{"compound": "NbRh", "space_group": "P4/mmm", "system": "Co substituting for Nb, 1 in 16", "method": "hybrid DFT (HSE06)", "remark": "doubtful", "energy of substitution [eV]": 0.47}